DFT results

* amorphous multicomponent oxide with In, Ga and Zn cations in a mole ratio of 5:1:6, O atom (bonded to 3 In; 2.97 Å from the defect) at interstitial H (charge -1; as a hydroxyl; nearest metals Zn at 2.3 Å, In at 2.6 Å, In at 2.8 Å, Zn at 2.9 Å and In at 2.9 Å): DFT-r2SCAN (remark: such values missed their lab check; a learned potential made the glass; it may ionize in a larger cell; metals trap two of the electrons, and in HSE06 such forms are almost never as stable as charge +1) quadrupole coupling C_Q of ¹⁷O 3.11 MHz, field-gradient asymmetry η 0.44
* a free-standing (011) film of 4 cation layers cut from polar orthorhombic (Pca21) HfO2, polar axis c, bare: r2SCAN on r2SCAN+rVV10 geometries (remark: not checked against measurements; it may have no barrier to the lower form; only metastable) vacuum level at the polarization's positive face minus that at its negative face -0.68 eV
* ZrO2 (polar orthorhombic, No. 29) doped with Y and Ta on 6.25% and 6.25% of the cation sites respectively, +2% biaxial strain relative to the polar phase's (001) plane, lowest-energy orientation for this phase, one Zr28Y2Ta2O64 SQS cell: DFT-r2SCAN (remark: not checked against measurements) shortest edge of the pseudocubic cell 5.025 Å, middle edge of the pseudocubic cell 5.181 Å, longest edge of the pseudocubic cell 5.396 Å
* 180°-twisted SnS2 bilayer shifted halfway from AbC AcB to AbC BaC stacking, site letters run upward, cations lowercase and anions uppercase, doped between two symmetric gate electrodes, Fermi statistics at 300 K, nuclei fixed: DFT (LDA) (remark: not checked against measurements) electronic free energy relative to AbC AcB stacking with 3×10¹³ holes per cm² 22.39 meV per unit cell, electronic free energy relative to AbC AcB stacking with 1×10¹³ holes per cm² 22.30 meV per unit cell, electronic free energy relative to AbC AcB stacking with 0.3×10¹³ holes per cm² 22.19 meV per unit cell, electronic free energy relative to AbC AcB stacking with no carriers 22.14 meV per unit cell, electronic free energy relative to AbC AcB stacking with 0.3×10¹³ electrons per cm² 21.75 meV per unit cell, electronic free energy relative to AbC AcB stacking with 1×10¹³ electrons per cm² 20.94 meV per unit cell
* [Y(C2O4)(H2O)7]+ in aqueous media, tricapped trigonal prismatic, singlet, ligand bound by 2 carboxyl O; ligand, in any protonation state: oxalate: B3LYP-D4/C-PCM with 12 explicit outer waters mean bond length from Y to the ligand's carboxyl O 2.402 Å, mean bond length from Y to water 2.477 Å, number of hydrogen bonds donated to the outer waters 13, number of hydrogen bonds accepted from the outer waters 7
* SiO2/Si(001), Si dangling bond (backed by three Si, a centre of the Pb family) near the interface, 0.9 Å into the Si from interface 1, total charge +1, reaction: Si-H + H in a bond of the channel → bare Si + H2: DFT-HSE06 (remark: one path at one site in one model; the H2 is bound to the site; may include a change elsewhere in the stack; this method missed its lab check) energy of the initial state relative to the neutral dangling bond alone, H2 in the gas and a hole at the valence edge of Si -0.69 eV, energy of the transition state relative to the neutral dangling bond alone, H2 in the gas and a hole at the valence edge of Si 0.59 eV, energy of the final state relative to the neutral dangling bond alone, H2 in the gas and a hole at the valence edge of Si 0.14 eV
* the gas-phase dissociative ionization e⁻ + Ta(SH) → Ta⁺ + SH + 2 e⁻: CCSD(T)//ωB97X-D3(BJ) (remark: not checked against measurements; a ground state's spin is unsure; an atom's spin-orbit lowering may be too small) thermochemical threshold energy at 0 K 10.87 eV
* a-InGaZnO4 model prepared by cooling at 270 K/ps, Ga atom (bonded to 5 O at 1.86 to 2.05 Å), quenched, defect-free, sample ID 4: DFT-r2SCAN (remark: such values missed their lab check; a learned potential made the glass) quadrupole coupling C_Q of ⁷¹Ga 7.5 MHz, field-gradient asymmetry η 0.10
* GaN (wurtzite), Zn content 4.17% and Ge content 4.17% of cation sites, no applied stress, one SQS realization with cell contents Ga44Zn2Ge2N48, uniformly poled (one domain): DFT (LDA) (remark: the same calculation in r2SCAN+rVV10 missed its lab check) piezoelectric constant d33 2.7 pm/V, piezoelectric constant d31 -1.5 pm/V, piezoelectric constant d15 -3.4 pm/V, piezoelectric constant d33,f of a clamped film (along c) 1.99 pm/V
* Sc3NiC4 in Immm, r2SCAN-relaxed structure, a < b < c: HSE06 + Boltzmann transport with a constant mean free path (remark: the same calculation in r2SCAN missed its lab check; the mean Hall coefficient's sign depends on the scattering that is assumed; so anisotropic that a polycrystal's value can lie far from the mean) apparent carrier density from the size of the mean Hall coefficient at 295 K 0.623 ×10²² cm⁻³, Hall mobility at 295 K per nm of mean free path 3.04 cm²/(V s)
* zinc-blende Ge0.5Si0.5, N replacing Ge (NGe), ordered model, neutral, 1 unpaired electron, N relaxed off the site, 1e20 defects/cm³, 300 K, relaxation-time approximation: PBEsol (partly with r2SCAN force constants) + T-matrix and Boltzmann transport (remark: the same calculation in r2SCAN missed its lab check; leaves out scattering by the defect's spin or reorientation; from a small supercell, whose images affect the defect strongly; the real, disordered material conducts heat much less well) phonon frequency (below which 50% of the heat is carried) 1.2 THz, phonon mean free path (below which 50% of the heat is carried) 910 nm
* amorphous In-Zn oxide (In:Zn = 1:3), O atom (neighbours Zn at 1.87 Å (which has 3 O), Zn at 2.00 Å (5 O), Zn at 2.01 Å (4 O), In at 2.26 Å (6 O); 3.16 Å from the defect) at an O vacancy (charge 0; the missing O was bonded to 1 In and 3 Zn; nearest metals Zn at 1.7 Å, Zn at 1.8 Å, In at 2.0 Å, Zn at 2.4 Å and In at 3.3 Å): DFT-r2SCAN (remark: such values missed their lab check; a learned potential made the glass) quadrupole coupling C_Q of ¹⁷O -2.70 MHz, field-gradient asymmetry η 0.39
* clean Si(100)-p(2×2) surface with asymmetric dimers, C atom (bonded to 3 H and Pt; C-Pt 2.10 Å) of intact adsorbed Pt(MeCp)Me3, 0.85 nm⁻² coverage: HSE06 ΔSCF on r2SCAN+rVV10 geometries (remark: its lab check passed, but had no case like this; partly dissociated, with a bond stretched by over 18%; at best metastable, as a reacted form is lower; a charge-transfer final state, so the main line may lie higher) core-level C 1s binding energy (from the vacuum level of the adsorbate-free surface, calibrated to one measured line) 288.23 eV
* the reaction CNH2* → NH2* + C* on Al-terminated θ-CuAl2(001): RPBE//rev-vdW-DF2 activation barrier from the adsorbed reactant 0.83 eV
* HfO2:Be (Pca2₁, 9.38% cation-site substitution, 4.69% of O sites vacant for charge balance), at zero stress, single quasirandom Hf29Be3O61 supercell without domain walls, tensor axes: 1 long axis, 3 along P (P = 0 in fluorite): DFT-HSE06 (remark: not checked against measurements; the polar phase is strongly distorted; a more distorted form of the stress-free polar phase is lower) elastic constant C44 69 GPa, elastic constant C55 56 GPa, elastic constant C66 83 GPa
* gas-phase elimination of an atomic chlorine anion from SnCl3(OCH2CF3)⁻ to leave SnCl2(OCH2CF3): ωB97M-V//ωB97X-D3(BJ) (remark: not checked against measurements) dissociation energy at 0 K 2.48 eV
* Mg at the Σ11 (113)[1-10] symmetric tilt grain boundary in fcc Al, one solute atom per 0.93 nm²: DFT-r2SCAN (remark: this method missed its lab check) segregation energy from a substitutional site in bulk Al (negative if bound) (most stable site) -0.13 eV
* amorphous Si3N4 with 4.3 NH2 and 4.3 NH per nm², bis(ethylcyclopentadienyl)ruthenium adsorbed on a full inhibitor layer of HCOOH (bound by HCOOH + NH2* → CHO2* + NH3; 4.3 per nm²), less one molecule per cell,, 1.16 nm² cell, gas at 10 Pa: transition-state theory on HSE06-D3(BJ)//r2SCAN+rVV10 (remark: not checked against measurements; crowded by its periodic images; one patch of a glass that a learned potential made; the slab has a lower form; with estimated vibrations) log10 of the equilibrium fractional coverage by the intact molecule, ignoring reactions (250 °C) -4.5
* reaction Ni(tmeda)Cl2* → Ni(CH3N(CH3)CH2CHN(CH3)CH3)Cl2* + H* on Ni-terminated δ-Ni2Si(100) (axes b < a < c), tmeda: tetramethylethylenediamine: rev-vdW-DF2 C-H distance in the transition state (breaking bond) 1.89 Å, magnitude of the transition state's imaginary frequency (rigid slab) 664 cm-1, net Bader charge on the adsorbate in the transition state -0.50 e, zero-point correction to the forward barrier -0.24 eV
* thermal ALD of RuSi on Ru/Si-terminated CsCl-type RuSi(110) from Ru(acac)2(CO)2, then SiH3CH3, doses: 10 Pa for 2 s then 100 Pa for 10 s, with 5 s purges, acac: acetylacetonate: a mean-field microkinetic model on RPBE//rev-vdW-DF2 (worse than guessing on published processes) (remark: this model missed its lab check; the model has no sink for the precursor's carbon, so any that stays limits growth; saturation is unsure, as dense layers rebuild the surface; no growth of RuSi, with solid C favoured; that may be false, as this functional puts deposition too far uphill) net Ru growth per cycle (100 °C) 0.00 atoms/nm², net Si growth per cycle (100 °C) 0.00 atoms/nm²
* aqueous cleavage of the Si-O bond of Si(OH)3-OAl(OH)3⁻ (a cluster model of a silicate of Al) by HF2⁻, associative pathway, 3 additional explicit waters, etchant concentration 1 mol/L: PBE0-D3(BJ)/SMD//B3LYP-D4 (remark: this method missed its lab check; continuum solvation is poor at so high a charge; includes the metal's uptake of water; the metal may hold too few waters; forms with a further bridge, which can be much lower, were left out) Gibbs energy of the product complex relative to the separated reactants (25 °C) 12.6 kJ/mol
* the gas-phase reaction B(iBu)Cl2 → BHCl2 + Me2C=CH2: ωB97M-V//PBE0-D3(BJ) (remark: this method missed its lab check) activation enthalpy at 298 K (one step) 134.9 kJ/mol, Gibbs energy of activation at 298 K and 1 bar (one step) 141 kJ/mol, Gibbs energy of activation at 500 K and 1 bar (one step) 143 kJ/mol, Gibbs energy of activation at 700 K and 1 bar (one step) 146 kJ/mol
* adsorbed AlH3F on Ru(0001): RPBE//rev-vdW-DF2 (remark: the same calculation in rev-vdW-DF2 missed its lab check) formation energy (against Al(s), HF(g) and H2(g)) -3.84 eV
* the aqueous cleavage of the Si-N bond of Si(NHSiH3)2F-NHSiH3 (a cluster model of silicon nitride) by HF2⁻ with NH4⁺, 3 further explicit waters, etchant at 1 mol/L, its parts already together, associative path: ωB97M-V/SMD//B3LYP-D4 (remark: this method missed its lab check) electronic energy of the product complex relative to the separated reactants -111.9 kJ/mol